Computed values

crystal; symmetry; system; functional; near-Fermi-level density of states (DOS, window half-width ≈ 0.2 eV) [states/eV per atom]
Ag2Ni3Sn2; C2/m; (001) surface, 14.9 Å film; PBE; 0.658
TiOBr; Pmmn; two-dimensional (2D) nanosheet, 1L; r2SCAN+rVV10; 0.501